Relaxed structures from a DFT study of interstitial Al at the 90° Shockley partial in Si (Fd-3m)

They can include metastable forms and reference structures, such as a clean host or a free molecule. Learned potentials proposed many of the starting structures, and made any amorphous part.

The defect in the dipole's cell (AlSi576, charge +1), relaxed in r2SCAN:
577
Lattice="18.8433 -18.9121 -0.0004 21.0148 18.9121 -0.0003 0 0 15.3992" pbc="T T T"
Si 23.085 -12.992 0.045
Si 18.678 -12.201 0.043
Si 25.257 -12.157 0.036
Si 11.93 -9.72 0.027
Si 14.19 -9.017 0
Si 9.703 -5.778 0.048
Si 30.688 5.82 0.049
Si 26.252 9.059 -0.001
Si 28.49 9.862 0.033
Si 15.17 12.171 0.036
Si 21.756 12.208 0.042
Si 17.343 13.001 0.045
Si 21.014 -16.154 0.108
Si 16.577 -15.349 0.103
Si 16.463 -12.991 0.054
Si 7.474 -6.65 0.054
Si 9.696 -3.363 0.069
Si 31.776 -2.885 0.128
Si 5.07 -2.748 0.112
Si 35.385 2.74 0.121
Si 8.649 2.899 0.128
Si 30.616 3.327 0.066
Si 4.345 3.568 0.105
Al 32.969 4.269 0.106
Si 32.949 6.786 0.057
Si 23.97 12.997 0.051
Si 17.247 15.354 0.105
Si 23.874 15.356 0.098
Si 19.426 16.154 0.108
Si 37.96 -0.401 0.203
Si 2.486 0.401 0.201
Si 4.743 -0.393 0.266
Si 35.701 0.383 0.275
Si 31.326 -0.607 0.544
Si 9.092 0.621 0.534
Si 29.052 -0.614 1.423
Si 11.361 0.631 1.422
Si 15.743 -0.393 1.686
Si 22.407 -0.388 1.747
Si 18.004 0.396 1.747
Si 24.668 0.4 1.686
Si 26.37 -5.925 1.839
Si 26.429 -3.587 1.798
Si 13.149 -3.466 1.823
Si 19.898 -3.541 1.822
Si 28.645 -2.899 1.782
Si 15.45 -2.737 1.815
Si 22.133 -2.737 1.811
Si 18.281 2.745 1.81
Si 24.949 2.747 1.818
Si 11.777 2.912 1.781
Si 27.239 3.484 1.833
Si 13.991 3.598 1.798
Si 20.516 3.55 1.822
Si 14.053 5.936 1.838
Si 15.294 -9.83 1.933
Si 21.947 -9.844 1.916
Si 28.521 -9.796 1.861
Si 17.529 -9.052 1.918
Si 24.144 -9.037 1.904
Si 30.738 -6.786 1.857
Si 17.559 -6.688 1.874
Si 24.163 -6.694 1.862
Si 19.793 -5.9 1.864
Si 13.086 -5.846 1.881
Si 20.627 5.909 1.862
Si 27.326 5.862 1.876
Si 16.258 6.705 1.861
Si 22.86 6.7 1.872
Si 9.687 6.8 1.857
Si 16.281 9.048 1.904
Si 22.897 9.063 1.916
Si 11.904 9.81 1.861
Si 25.128 9.848 1.93
Si 18.477 9.853 1.915
Si 17.709 -16.151 2.038
Si 19.903 -15.35 2.026
Si 13.101 -12.994 2.012
Si 19.79 -12.995 1.975
Si 15.337 -12.203 1.975
Si 21.987 -12.198 1.964
Si 10.804 -8.995 1.976
Si 10.824 -6.598 1.967
Si 32.917 -5.981 1.966
Si 6.318 -5.885 1.985
Si 32.858 -3.648 2.04
Si 6.247 -3.512 2.024
Si 34.991 -2.765 2.042
Si 8.466 -2.645 2.031
Si 5.442 2.769 2.04
Si 7.57 3.662 2.041
Si 7.509 5.994 1.966
Si 29.582 6.637 1.978
Si 29.607 9.044 1.958
Si 18.442 12.207 1.963
Si 25.107 12.218 1.97
Si 20.641 12.997 1.973
Si 20.541 15.351 2.024
Si 22.736 16.148 2.031
Si 1.419 -0.404 2.12
Si 39.025 0.402 2.124
Si 31.957 2.638 2.066
Si 34.243 3.487 2.136
Si 34.635 -0.417 2.228
Si 5.808 0.422 2.214
Si 8.088 -0.308 2.394
Si 32.349 0.298 2.406
Si 12.374 -0.301 3.416
Si 28.041 0.314 3.418
Si 25.747 -0.398 3.586
Si 14.668 0.408 3.586
Si 29.649 -3.747 3.732
Si 16.551 -3.537 3.746
Si 23.201 -3.53 3.739
Si 18.812 -2.75 3.743
Si 25.423 -2.741 3.715
Si 12.025 -2.642 3.74
Si 19.079 -0.399 3.679
Si 21.333 0.408 3.679
Si 28.384 2.655 3.737
Si 14.996 2.751 3.715
Si 21.598 2.759 3.744
Si 17.217 3.54 3.738
Si 23.856 3.548 3.75
Si 10.775 3.76 3.732
Si 18.641 -9.84 3.848
Si 25.226 -9.823 3.834
Si 20.856 -9.047 3.836
Si 27.423 -9.049 3.788
Si 14.198 -6.662 3.809
Si 20.885 -6.689 3.793
Si 27.425 -6.729 3.768
Si 29.644 -6.052 3.77
Si 16.453 -5.9 3.794
Si 23.099 -5.886 3.782
Si 17.322 5.897 3.781
Si 23.965 5.91 3.792
Si 10.78 6.065 3.77
Si 12.999 6.741 3.768
Si 19.536 6.699 3.792
Si 26.219 6.677 3.809
Si 13.001 9.061 3.788
Si 19.57 9.057 3.835
Si 26.253 9.058 3.85
Si 15.198 9.835 3.834
Si 21.785 9.849 3.847
Si 16.466 -12.99 3.911
Si 23.086 -12.991 3.895
Si 18.68 -12.2 3.894
Si 25.258 -12.157 3.885
Si 11.93 -9.837 3.886
Si 14.17 -9.043 3.854
Si 7.475 -6.651 3.904
Si 9.702 -5.775 3.903
Si 9.695 -3.362 3.922
Si 30.714 3.383 3.935
Si 30.715 5.797 3.905
Si 32.941 6.675 3.923
Si 28.492 9.861 3.886
Si 15.169 12.169 3.885
Si 21.756 12.208 3.892
Si 17.343 12.997 3.896
Si 23.97 12.997 3.901
Si 23.874 15.356 3.948
Si 21.016 -16.154 3.959
Si 16.602 -15.346 3.966
Si 31.777 -2.891 3.98
Si 5.069 -2.749 3.962
Si 8.65 2.899 3.977
Si 4.347 3.569 3.954
Si 17.247 15.349 3.957
Si 19.428 16.146 3.96
Si 4.744 -0.393 4.115
Si 37.967 -0.413 4.058
Si 2.487 0.401 4.052
Si 35.713 0.363 4.139
Si 35.44 2.712 4.059
Si 31.332 -0.614 4.396
Si 9.091 0.621 4.384
Si 29.059 -0.618 5.272
Si 11.361 0.631 5.271
Si 15.742 -0.394 5.536
Si 24.673 0.404 5.536
Si 26.431 -3.586 5.648
Si 28.646 -2.9 5.631
Si 22.411 -0.387 5.596
Si 18.004 0.396 5.597
Si 11.776 2.912 5.631
Si 13.989 3.598 5.648
Si 28.52 -9.797 5.711
Si 30.737 -6.788 5.707
Si 17.56 -6.69 5.723
Si 24.165 -6.692 5.711
Si 13.085 -5.85 5.729
Si 19.793 -5.899 5.713
Si 26.37 -5.924 5.688
Si 13.149 -3.47 5.672
Si 19.899 -3.541 5.671
Si 15.449 -2.74 5.665
Si 22.135 -2.735 5.66
Si 18.279 2.745 5.66
Si 24.965 2.749 5.664
Si 27.266 3.484 5.672
Si 20.513 3.551 5.672
Si 14.052 5.936 5.688
Si 20.627 5.909 5.712
Si 27.334 5.863 5.727
Si 16.257 6.704 5.711
Si 22.86 6.7 5.722
Si 9.687 6.8 5.707
Si 11.904 9.808 5.711
Si 13.1 -13.019 5.841
Si 19.794 -12.993 5.826
Si 15.324 -12.207 5.824
Si 21.99 -12.196 5.814
Si 15.297 -9.836 5.781
Si 21.949 -9.842 5.766
Si 17.528 -9.053 5.768
Si 10.812 -9.019 5.812
Si 24.145 -9.036 5.754
Si 10.827 -6.614 5.812
Si 32.916 -5.986 5.817
Si 6.318 -5.885 5.835
Si 7.509 5.994 5.816
Si 29.591 6.632 5.816
Si 16.28 9.048 5.754
Si 29.609 9.037 5.81
Si 22.897 9.062 5.766
Si 25.128 9.847 5.779
Si 18.477 9.851 5.765
Si 18.443 12.204 5.814
Si 25.107 12.218 5.82
Si 20.641 12.996 5.824
Si 17.725 -16.146 5.896
Si 19.915 -15.348 5.881
Si 32.857 -3.656 5.893
Si 6.247 -3.513 5.874
Si 34.989 -2.773 5.894
Si 8.466 -2.644 5.881
Si 31.965 2.652 5.886
Si 5.445 2.769 5.889
Si 34.185 3.522 5.895
Si 7.572 3.663 5.89
Si 20.541 15.35 5.878
Si 22.736 16.148 5.881
Si 1.421 -0.404 5.972
Si 39.03 0.404 5.975
Si 34.622 -0.43 6.078
Si 5.809 0.422 6.064
Si 8.088 -0.308 6.244
Si 32.344 0.315 6.251
Si 12.373 -0.302 7.266
Si 28.044 0.313 7.266
Si 25.75 -0.397 7.435
Si 14.667 0.407 7.436
Si 19.08 -0.399 7.528
Si 21.335 0.409 7.527
Si 27.423 -9.048 7.638
Si 20.885 -6.689 7.643
Si 27.425 -6.728 7.618
Si 29.644 -6.052 7.62
Si 16.453 -5.9 7.643
Si 23.099 -5.886 7.631
Si 29.65 -3.747 7.582
Si 16.551 -3.537 7.596
Si 23.201 -3.53 7.588
Si 18.813 -2.75 7.592
Si 25.423 -2.74 7.564
Si 12.024 -2.643 7.589
Si 28.393 2.654 7.586
Si 14.994 2.75 7.564
Si 21.601 2.76 7.591
Si 17.215 3.54 7.588
Si 23.862 3.548 7.593
Si 10.775 3.76 7.582
Si 17.321 5.897 7.631
Si 23.966 5.91 7.641
Si 10.78 6.065 7.62
Si 12.998 6.741 7.618
Si 19.535 6.699 7.641
Si 13.001 9.061 7.638
Si 23.088 -12.99 7.745
Si 18.677 -12.2 7.743
Si 25.259 -12.156 7.735
Si 11.931 -9.846 7.733
Si 18.641 -9.841 7.697
Si 25.227 -9.823 7.684
Si 14.17 -9.045 7.7
Si 20.855 -9.047 7.686
Si 14.199 -6.664 7.658
Si 9.704 -5.782 7.747
Si 30.719 5.795 7.748
Si 26.22 6.677 7.656
Si 19.57 9.057 7.685
Si 26.253 9.058 7.699
Si 15.198 9.834 7.684
Si 21.785 9.848 7.696
Si 28.492 9.86 7.733
Si 15.169 12.167 7.736
Si 21.756 12.207 7.742
Si 17.344 12.994 7.746
Si 21.028 -16.154 7.809
Si 16.567 -15.349 7.801
Si 16.464 -12.99 7.753
Si 7.475 -6.653 7.753
Si 9.696 -3.367 7.768
Si 31.777 -2.889 7.829
Si 5.07 -2.749 7.812
Si 35.371 2.75 7.817
Si 8.649 2.9 7.828
Si 30.726 3.38 7.769
Si 4.355 3.57 7.805
Si 32.948 6.666 7.754
Si 23.97 12.996 7.751
Si 17.247 15.344 7.806
Si 23.875 15.356 7.798
Si 19.422 16.155 7.808
Si 37.953 -0.4 7.902
Si 2.491 0.401 7.902
Si 4.746 -0.393 7.966
Si 35.695 0.394 7.97
Si 31.333 -0.611 8.239
Si 9.091 0.622 8.233
Si 29.06 -0.619 9.12
Si 11.361 0.631 9.121
Si 15.742 -0.394 9.385
Si 22.41 -0.387 9.445
Si 18.003 0.395 9.445
Si 24.672 0.404 9.383
Si 26.37 -5.924 9.538
Si 26.431 -3.586 9.497
Si 13.148 -3.47 9.521
Si 19.899 -3.541 9.521
Si 28.646 -2.9 9.481
Si 15.448 -2.74 9.514
Si 22.135 -2.736 9.509
Si 18.279 2.745 9.508
Si 24.962 2.749 9.51
Si 11.776 2.912 9.481
Si 27.261 3.484 9.513
Si 13.99 3.598 9.498
Si 20.512 3.551 9.517
Si 14.052 5.936 9.538
Si 15.297 -9.836 9.629
Si 21.949 -9.843 9.616
Si 28.521 -9.796 9.561
Si 17.528 -9.053 9.617
Si 24.144 -9.036 9.604
Si 30.738 -6.787 9.556
Si 17.56 -6.69 9.572
Si 24.164 -6.693 9.561
Si 13.085 -5.85 9.577
Si 19.793 -5.9 9.563
Si 20.626 5.909 9.561
Si 27.333 5.863 9.575
Si 16.258 6.704 9.561
Si 22.859 6.701 9.57
Si 9.687 6.8 9.557
Si 16.281 9.048 9.605
Si 22.896 9.063 9.616
Si 11.904 9.809 9.561
Si 25.128 9.848 9.628
Si 18.477 9.852 9.616
Si 17.72 -16.146 9.723
Si 19.912 -15.348 9.72
Si 13.098 -13.016 9.682
Si 19.793 -12.993 9.672
Si 15.323 -12.206 9.669
Si 21.989 -12.196 9.664
Si 10.811 -9.018 9.655
Si 10.827 -6.613 9.659
Si 32.916 -5.984 9.666
Si 6.318 -5.885 9.683
Si 32.856 -3.653 9.741
Si 6.247 -3.513 9.723
Si 34.989 -2.77 9.738
Si 8.465 -2.642 9.728
Si 31.961 2.652 9.728
Si 5.445 2.769 9.742
Si 34.179 3.525 9.709
Si 7.572 3.663 9.742
Si 7.51 5.994 9.667
Si 29.59 6.631 9.656
Si 29.609 9.036 9.659
Si 18.443 12.205 9.665
Si 25.107 12.218 9.669
Si 20.641 12.998 9.673
Si 20.54 15.352 9.723
Si 22.735 16.148 9.73
Si 1.419 -0.404 9.818
Si 39.027 0.405 9.818
Si 34.622 -0.425 9.912
Si 5.809 0.423 9.914
Si 8.088 -0.307 10.093
Si 32.344 0.316 10.097
Si 12.374 -0.3 11.115
Si 28.04 0.31 11.113
Si 25.746 -0.399 11.283
Si 14.668 0.408 11.285
Si 29.649 -3.747 11.432
Si 16.55 -3.537 11.445
Si 23.199 -3.531 11.438
Si 18.811 -2.751 11.441
Si 25.422 -2.742 11.413
Si 12.025 -2.641 11.437
Si 19.078 -0.4 11.377
Si 21.332 0.408 11.375
Si 28.376 2.653 11.43
Si 14.996 2.751 11.414
Si 21.595 2.759 11.437
Si 17.217 3.54 11.438
Si 23.852 3.549 11.435
Si 10.775 3.76 11.433
Si 18.64 -9.84 11.546
Si 25.226 -9.824 11.534
Si 14.169 -9.043 11.547
Si 20.855 -9.047 11.535
Si 27.423 -9.049 11.488
Si 14.198 -6.661 11.506
Si 20.884 -6.689 11.492
Si 27.425 -6.729 11.467
Si 29.645 -6.052 11.47
Si 16.453 -5.9 11.492
Si 23.099 -5.887 11.481
Si 17.322 5.897 11.481
Si 23.963 5.91 11.489
Si 10.78 6.065 11.47
Si 12.999 6.742 11.468
Si 19.536 6.699 11.491
Si 26.217 6.678 11.501
Si 13.002 9.062 11.489
Si 19.57 9.057 11.536
Si 26.252 9.059 11.548
Si 15.198 9.836 11.535
Si 21.785 9.849 11.546
Si 16.595 -15.345 11.638
Si 16.463 -12.988 11.596
Si 23.086 -12.991 11.595
Si 18.678 -12.2 11.592
Si 25.258 -12.157 11.585
Si 11.928 -9.835 11.58
Si 7.475 -6.65 11.602
Si 9.701 -5.772 11.59
Si 9.695 -3.36 11.615
Si 35.425 2.722 11.581
Si 30.703 3.381 11.598
Si 30.712 5.797 11.592
Si 32.939 6.677 11.587
Si 28.491 9.862 11.58
Si 15.169 12.169 11.586
Si 21.756 12.208 11.591
Si 17.343 12.999 11.596
Si 23.97 12.997 11.6
Si 23.874 15.356 11.647
Si 21.015 -16.154 11.657
Si 31.776 -2.884 11.678
Si 5.069 -2.748 11.661
Si 37.961 -0.406 11.748
Si 8.65 2.899 11.679
Si 4.346 3.569 11.655
Si 17.246 15.352 11.654
Si 19.426 16.15 11.656
Si 4.743 -0.393 11.815
Si 2.486 0.401 11.75
Si 35.705 0.375 11.806
Si 31.328 -0.604 12.086
Si 9.092 0.621 12.084
Si 29.053 -0.62 12.969
Si 11.361 0.631 12.971
Si 15.743 -0.392 13.235
Si 24.665 0.4 13.231
Si 26.427 -3.589 13.346
Si 28.643 -2.903 13.331
Si 22.405 -0.388 13.294
Si 18.004 0.396 13.296
Si 11.777 2.912 13.331
Si 27.23 3.486 13.345
Si 13.991 3.598 13.348
Si 28.521 -9.796 13.411
Si 30.738 -6.785 13.407
Si 17.559 -6.688 13.422
Si 24.163 -6.695 13.411
Si 19.792 -5.9 13.412
Si 26.369 -5.926 13.387
Si 13.086 -5.845 13.425
Si 13.149 -3.465 13.37
Si 19.897 -3.541 13.37
Si 15.45 -2.737 13.364
Si 22.132 -2.737 13.358
Si 18.281 2.745 13.359
Si 24.942 2.748 13.354
Si 20.516 3.551 13.369
Si 14.053 5.936 13.388
Si 20.627 5.909 13.412
Si 27.323 5.862 13.424
Si 16.258 6.704 13.411
Si 22.86 6.7 13.421
Si 9.687 6.8 13.407
Si 11.905 9.811 13.411
Si 13.1 -12.994 13.511
Si 19.79 -12.995 13.523
Si 15.335 -12.203 13.52
Si 21.987 -12.198 13.513
Si 15.294 -9.83 13.477
Si 21.947 -9.844 13.466
Si 17.528 -9.053 13.467
Si 10.8 -8.99 13.487
Si 24.143 -9.038 13.454
Si 10.822 -6.594 13.502
Si 32.917 -5.979 13.516
Si 6.318 -5.884 13.533
Si 31.939 2.634 13.548
Si 34.229 3.49 13.485
Si 7.509 5.994 13.516
Si 29.579 6.638 13.494
Si 16.281 9.048 13.454
Si 29.606 9.045 13.508
Si 22.897 9.063 13.466
Si 25.128 9.848 13.478
Si 18.477 9.853 13.466
Si 18.442 12.207 13.514
Si 25.107 12.218 13.519
Si 20.641 12.998 13.523
Si 17.706 -16.15 13.58
Si 19.901 -15.35 13.575
Si 32.858 -3.646 13.589
Si 6.247 -3.512 13.573
Si 34.99 -2.76 13.589
Si 8.466 -2.644 13.579
Si 5.442 2.769 13.59
Si 7.57 3.663 13.591
Si 20.54 15.353 13.574
Si 22.735 16.149 13.58
Si 1.418 -0.403 13.669
Si 39.024 0.403 13.668
Si 34.629 -0.41 13.765
Si 5.808 0.422 13.764
Si 8.088 -0.308 13.943
Si 32.343 0.304 13.953
Si 12.374 -0.3 14.966
Si 28.012 0.28 14.962
Si 25.726 -0.416 15.133
Si 14.668 0.408 15.135
Si 19.08 -0.397 15.227
Si 21.334 0.409 15.227
Si 27.423 -9.048 15.338
Si 20.881 -6.693 15.342
Si 27.425 -6.728 15.317
Si 29.644 -6.05 15.32
Si 16.46 -5.889 15.342
Si 23.095 -5.892 15.331
Si 29.648 -3.745 15.282
Si 16.555 -3.529 15.295
Si 23.192 -3.538 15.288
Si 25.412 -2.754 15.263
Si 18.815 -2.746 15.292
Si 12.025 -2.642 15.288
Si 28.269 2.619 15.274
Si 14.996 2.751 15.264
Si 21.6 2.76 15.291
Si 17.218 3.541 15.288
Si 23.859 3.549 15.293
Si 10.775 3.76 15.282
Si 17.322 5.897 15.331
Si 23.964 5.91 15.341
Si 10.78 6.065 15.32
Si 12.999 6.742 15.318
Si 19.536 6.699 15.341
Si 13.002 9.062 15.338
Si 18.638 -9.842 15.397
Si 25.226 -9.823 15.384
Si 20.853 -9.05 15.385
Si 14.207 -6.643 15.357
Si 26.218 6.679 15.355
Si 19.57 9.057 15.385
Si 15.199 9.836 15.384
Si 21.785 9.849 15.396
